Calculated properties

When SnSi3CGe3 (Pmm2) (-3.6% biaxial strain in the (001) plane, other dimensions held) is calculated with PBEsol+D3(BJ), the density of electronic states g(E) within roughly 0.2 eV on either side of the Fermi level is 0.138 states/eV per atom.
When Hf2Nb2CrN5 (I4/mmm) is calculated with DFT (PBEsol), the density of electronic states g(E) within roughly 0.2 eV on either side of the Fermi level is 0.441 states/eV per atom, the spin polarization near the Fermi level is 13.87 % and the maximum local spin moment is 2.443 μB.
When ZrTaF$_{6}$ (Fm-3m) is calculated with PW91, the density of electronic states g(E) within roughly 0.2 eV on either side of the Fermi level is 0.844 states/eV per atom.
We ran DFT (PBE) on Pb$_{4}$HgSe$_{5}$ (I4/mmm) (remark: doubtful) and found that its density of electronic states g(E) within roughly 0.2 eV on either side of the Fermi level is 0.071 states/eV per atom.